## protonolysis channel of the gas-phase NbBr5 + (CH3)3CNH2 reaction leading to Nb((CH3)3CNH)Br4 + HBr
ωB97X-D3(BJ) results
distance between the newly bonded Nb and N atoms in the first product: 1.88 Å
Nb–N Mayer bond order in the first product (new bond): 1.35
Hirshfeld partial charge on the Nb atom of the first product: 0.68 e
newly formed H–Br bond distance in product 2: 1.42 Å
Mayer bond order of the new H-Br bond in the second product: 0.99